formula & system & theory & remark & ΔE$_{ads}$ for the molecularly adsorbed state (negative = stable) [eV] \\
\hline
bare W(110) & diethyl sulfide adsorbed, 1.13 nm² cell & r2SCAN+rVV10 & - & -2.49 \\
a-HfO$_{2}$ (6.7 OH/nm²) & (dimethylamino)trimethylsilane adsorbed, 1.19 nm² cell & ωB97M-V//r2SCAN+rVV10 & not checked against measurements; one patch of a glass that a learned potential made & -1.31 \\
amorphous SiO2 with 4.1 OH per nm² & butanethiol adsorbed, 1.45 nm² cell & r2SCAN+rVV10 & not checked against measurements; one patch of a glass that a learned potential made; the slab has a lower form & -0.94 \\
amorphous Si3N4 with 4.3 NH2 and 4.3 NH per nm² & bis(cyclopentadienyl)dimethylhafnium adsorbed on a full inhibitor layer of acetic acid (bound by AcOH + NH2* → C2H3O2* + NH3; 4.3 per nm²), less one molecule per cell,, 1.16 nm² cell & optB88-vdW//r2SCAN+rVV10 & not checked against measurements; one patch of a glass that a learned potential made; the slab has a lower form & -1.13 \\